formula  symmetry  case  method  result
monoclinic ZnPb4SeTe4  #8  -  HSE06  computed band gap 0.43 eV
hexagonal IrYP  #187  -  PET-OMat-S (machine-learned potential)  shear modulus (Hill average) 40.41 GPa; Young's modulus (Hill average) 110.6 GPa; elastic constant C11 239.7 GPa; elastic constant C12 182.1 GPa; elastic constant C13 90.47 GPa; elastic constant C33 150.7 GPa
monoclinic ordered W0.25Mo0.75  #10  ε_[001] = -0.75%, uniaxial  PET-OMat-S (machine-learned potential)  volume 15.8 Å³ per atom
FeRh2Ga3  P4/mmm  -  optB86b-vdW  formation energy -0.50 eV per atom